{"compound": "Y3WO6(BO3)", "space_group": "P63", "method": "DFT (r2SCAN)", "bulk over shear modulus": 1.93, "longitudinal sound speed [km/s]": 5.93, "transverse sound speed [km/s]": 3.28, "mean sound speed [km/s]": 3.66, "Debye temperature [K]": 478, "minimum lattice thermal conductivity [W/(m K)]": 1.3}
{"compound": "GaVHfN", "space_group": "P-3m1, trigonal", "method": "DFT (r2SCAN)", "theoretical band gap with spin-orbit coupling [eV]": 0.00}
{"compound": "CaAc2TlN", "space_group": "P4/mmm", "method": "r2SCAN+rVV10", "permittivity at 633 nm (ε1)": 4.6, "permittivity at 633 nm (ε2)": 16}
{"compound": "C8H2O3Br2", "space_group": "P-1", "method": "r2SCAN+rVV10 shifted to the HSE06 gap", "refractive index at 589 nm (at 24° from b)": 1.56, "refractive index at 589 nm (at 43° from a)": 2.11, "refractive index at 589 nm (at 54° from c)": 2.23}
{"compound": "NiCm6Si2S14", "space_group": "P3, trigonal", "method": "DFT (r2SCAN)", "electron density of states mass [m_e]": 9.4, "effective density of conduction states at 300 K [per cm³]": 7.2e+20, "distance to the next conduction band of its spin [eV]": 0.00, "hole mass [m_e]": 7.6, "hole density of states mass [m_e]": 9.5, "effective density of valence states at 300 K [per cm³]": 7.3e+20}
{"compound": "AuPd5Sr8", "space_group": "I-4, tetragonal", "method": "DFT (r2SCAN)", "mean Bader charge (Sr) [e]": 1.27, "mean Bader charge (Pd) [e]": -1.73, "mean Bader charge (Au) [e]": -1.55}
{"compound": "NiCa3P4", "space_group": "Immm, orthorhombic", "method": "DFT (r2SCAN)", "electrons per atom (filled shells, Ni 3d)": 8.9, "band centre from the Fermi level (filled shells, Ni 3d) [eV]": -2.29, "electrons per atom (filled shells, P 3p)": 4.2, "band centre from the Fermi level (filled shells, P 3p) [eV]": -3.43}
{"compound": "C4H7N3O2S", "space_group": "P2/c, monoclinic", "method": "r2SCAN+rVV10", "electron density of states mass [m_e]": 6.3, "effective density of conduction states at 300 K [per cm³]": 4e+20, "distance to the next conduction band [eV]": 0.00, "hole mass [m_e]": 8.0, "hole density of states mass [m_e]": 11, "effective density of valence states at 300 K [per cm³]": 9e+20}
{"compound": "IrB3", "space_group": "P-6m2, hexagonal", "method": "DFT (r2SCAN)", "reflectance (450 nm) [%]": 24, "reflectance (550 nm) [%]": 39, "reflectance (633 nm) [%]": 43, "reflectance (650 nm) [%]": 44}
{"compound": "MnFe2Si", "space_group": "P4/mmm, tetragonal", "method": "DFT (r2SCAN)", "mean Bader charge (Fe) [e]": 0.05, "mean Bader charge (Mn) [e]": 0.30, "mean Bader charge (Si) [e]": -0.39}
{"compound": "Ba8AuN2", "space_group": "C2/m", "method": "r2SCAN+rVV10", "elastic constant (C44) [GPa]": 4.8, "elastic constant (C55) [GPa]": 5.1, "elastic constant (C66) [GPa]": 5.1, "elastic constant (C15) [GPa]": 0.5, "elastic constant (C25) [GPa]": 1.1, "elastic constant (C35) [GPa]": 2.0}
{"compound": "Pd9HfY2", "space_group": "P4/mmm, tetragonal", "method": "DFT (r2SCAN)", "nearest neighbours (Hf–Pd) [Å]": 2.79, "nearest neighbours (Pd–Pd) [Å]": 2.79, "nearest neighbours (Y–Pd) [Å]": 2.87}
{"compound": "BiZn2Pd5Ca2", "space_group": "P4/mbm, tetragonal", "method": "DFT (r2SCAN)", "field gradient Vzz (Ca) [×10²¹ V/m²]": -1.48, "field gradient's asymmetry (Ca)": 0.07, "quadrupole coupling size (Ca) [MHz]": 1.46, "highest NQR line (Ca) [MHz]": 0.312, "field gradient Vzz (Zn) [×10²¹ V/m²]": -6.99, "field gradient's asymmetry (Zn)": 0.18}
{"compound": "Zr2Sc", "space_group": "C2/m, monoclinic", "method": "DFT (r2SCAN)", "colour CIELAB (L*)": 82, "colour CIELAB (a*)": 0.00, "colour CIELAB (b*)": 1, "colour CIELAB (C*)": 2}
{"compound": "Ag3Li4KCl12", "space_group": "Im-3, cubic", "method": "DFT (r2SCAN)", "states at the Fermi level per eV per atom of its element (Ag 4d)": 1.32, "states at the Fermi level per eV per atom of its element (Cl 3p)": 0.88}
{"compound": "Fe2Ni2Cu", "space_group": "C2/m", "method": "DFT (r2SCAN)", "permittivity at 633 nm (ε1)": -5.5, "permittivity at 633 nm (ε2)": 22}
{"compound": "PdSrBaO3", "space_group": "Imm2, orthorhombic", "method": "DFT (r2SCAN)", "electrons per atom (filled shells, Ba 5p)": 5.8, "band centre from the valence band top (filled shells, Ba 5p) [eV]": -11.35, "electrons per atom (filled shells, Pd 4d)": 8.6, "band centre from the valence band top (filled shells, Pd 4d) [eV]": -2.55, "electrons per atom (filled shells, O 2p)": 5.2, "band centre from the valence band top (filled shells, O 2p) [eV]": -2.52}
{"compound": "CaTe2O5", "space_group": "P21/c, monoclinic", "method": "DFT (r2SCAN)", "elastic constant (C46) [GPa]": 0.1}
{"compound": "CeOBr", "space_group": "P4/nmm, tetragonal", "method": "r2SCAN+rVV10", "density [g/cm³]": 6.32}
{"compound": "Zn9Pt2Sc3", "space_group": "Immm, orthorhombic", "method": "DFT (r2SCAN)", "electrons per atom (filled shells, Sc 3d)": 2.1, "band centre from the Fermi level (filled shells, Sc 3d) [eV]": -1.85, "electrons per atom (filled shells, Pt 5d)": 9.2, "band centre from the Fermi level (filled shells, Pt 5d) [eV]": -3.57, "electrons per atom (filled shells, Zn 3d)": 10, "band centre from the Fermi level (filled shells, Zn 3d) [eV]": -7.56}
{"compound": "Sn2Pt2Mg", "space_group": "C2/m, monoclinic", "method": "DFT (r2SCAN)", "mean Bader basin volume (Mg) [Å³]": 8.1, "mean Bader basin volume (Pt) [Å³]": 28.2, "mean Bader basin volume (Sn) [Å³]": 22.6}
{"compound": "Al10Co2Sc", "space_group": "Cmcm, orthorhombic", "method": "DFT (r2SCAN)", "absorption of a small sphere in water (400 to 700 nm) [μm²/μm³]": 9.5, "absorption of a small sphere in water (700 to 1350 nm) [μm²/μm³]": 3.3}
{"compound": "OsLiRbCl6", "space_group": "P312, trigonal", "method": "r2SCAN+rVV10", "sizes of spin moments (with spin-orbit coupling, Os) [μB]": 1.10, "net spin moment (with spin-orbit coupling) [μB per formula unit]": 1.86}
{"compound": "ZrAg3F8", "space_group": "Pm-3m, cubic", "method": "DFT (r2SCAN)", "mean spins with what they induce (Ag) [μB]": 0.33}